YZrPd2 [Amm2], (011) surface by r²SCAN -> γ_surf 1.46 J/m^2
tetragonal ordered Mg0.5Cd0.5BeTe2 [I-4, #82] by r²SCAN -> computed direct gap Eg^dir 2.51 eV
cubic Sc3SbTe3 [I4132, #214] by r²SCAN+rVV10 -> net magnetization 0.00 μB/atom
orthorhombic Ti3SnO [Cmcm, #63] by r²SCAN -> computed energy gap 0.00 eV